Simulation summary

W6B (Cmcm), compare: mixture by BEEF-vdW => BEEF-vdW formation energy -0.099 eV atom⁻¹, σ(ΔEf) over the BEEF-vdW ensemble 0.039 eV atom⁻¹, spread in the energy relative to the mixture of competing phases 4 meV/atom, ensemble fraction with E < E(competing-phase mixture) 0.00 %
BeGa2SiN4 (Pc), compare: mixture by BEEF-vdW => BEEF-vdW formation energy -0.761 eV atom⁻¹, σ(ΔEf) over the BEEF-vdW ensemble 0.159 eV atom⁻¹, spread in the energy relative to the mixture of competing phases 6 meV/atom, ensemble fraction with E < E(competing-phase mixture) 0.00 %
zirconium oxide Zr5O3 (C2, #5), compare: mixture by BEEF-vdW => BEEF-vdW formation energy -1.981 eV atom⁻¹, σ(ΔEf) over the BEEF-vdW ensemble 0.188 eV atom⁻¹, spread in the energy relative to the mixture of competing phases 12 meV/atom, ensemble fraction with E < E(competing-phase mixture) 1 %
zirconium carbide Zr4C3 (C2/c, #15), compare: mixture by BEEF-vdW => BEEF-vdW formation energy -0.805 eV atom⁻¹, σ(ΔEf) over the BEEF-vdW ensemble 0.178 eV atom⁻¹, spread in the energy relative to the mixture of competing phases 1 meV/atom, ensemble fraction with E < E(competing-phase mixture) 100 %
gold molybdenum sulfide Au2MoS4 (C2/m, #12), compare: mixture by BEEF-vdW (remark: relaxed again to a c axis 7% longer than its try's) => BEEF-vdW formation energy -0.364 eV atom⁻¹, σ(ΔEf) over the BEEF-vdW ensemble 0.078 eV atom⁻¹, spread in the energy relative to the mixture of competing phases 21 meV/atom, ensemble fraction with E < E(competing-phase mixture) 2 %
scandium zirconium sulfide Sc2Zr3S5 (P-6m2, #187), compare: mixture by BEEF-vdW => BEEF-vdW formation energy -1.686 eV atom⁻¹, σ(ΔEf) over the BEEF-vdW ensemble 0.159 eV atom⁻¹, spread in the energy relative to the mixture of competing phases 6 meV/atom, ensemble fraction with E < E(competing-phase mixture) 0.00 %
TaMnSi2 (Pbam), compare: mixture by BEEF-vdW => BEEF-vdW formation energy -0.491 eV atom⁻¹, σ(ΔEf) over the BEEF-vdW ensemble 0.216 eV atom⁻¹, spread in the energy relative to the mixture of competing phases 42 meV/atom, ensemble fraction with E < E(competing-phase mixture) 69 %
strontium lanthanum nickel telluride SrLa2NiTe5 (Cm, #8), compare: mixture by BEEF-vdW => BEEF-vdW formation energy -1.223 eV atom⁻¹, σ(ΔEf) over the BEEF-vdW ensemble 0.105 eV atom⁻¹, spread in the energy relative to the mixture of competing phases 16 meV/atom, ensemble fraction with E < E(competing-phase mixture) 0.00 %
sodium beryllium oxide Na2BeO2 (Ibam, #72), compare: mixture by BEEF-vdW => BEEF-vdW formation energy -1.914 eV atom⁻¹, σ(ΔEf) over the BEEF-vdW ensemble 0.273 eV atom⁻¹, spread in the energy relative to the mixture of competing phases 14 meV/atom, ensemble fraction with E < E(competing-phase mixture) 32 %
niobium ruthenium tungsten telluride NbRuWTe6 (P-1, #2), compare: mixture by BEEF-vdW => BEEF-vdW formation energy -0.255 eV atom⁻¹, σ(ΔEf) over the BEEF-vdW ensemble 0.109 eV atom⁻¹, spread in the energy relative to the mixture of competing phases 17 meV/atom, ensemble fraction with E < E(competing-phase mixture) 56 %
Sr3CoNbN4 (P21/c), compare: mixture by BEEF-vdW => BEEF-vdW formation energy -0.854 eV atom⁻¹, σ(ΔEf) over the BEEF-vdW ensemble 0.243 eV atom⁻¹, spread in the energy relative to the mixture of competing phases 9 meV/atom, ensemble fraction with E < E(competing-phase mixture) 0.00 %
HfZr3C2 (R-3m), compare: mixture by BEEF-vdW => BEEF-vdW formation energy -0.640 eV atom⁻¹, σ(ΔEf) over the BEEF-vdW ensemble 0.145 eV atom⁻¹, spread in the energy relative to the mixture of competing phases 5 meV/atom, ensemble fraction with E < E(competing-phase mixture) 23 %